Crystal & Case & Method & Remark & Stable charge across the gap of amorphous In2O3 [e] \\
\hline
interstitial H near the a-HfO2/a-In2O3 interface & distance to interface 2 = 0.9 Å, in a-HfO2, CN(O) = 1 at q = +1, CN(In) = 2 at q = -1 & HSE06 hybrid DFT & one site in one model; shallow levels aren't counted & 1 \\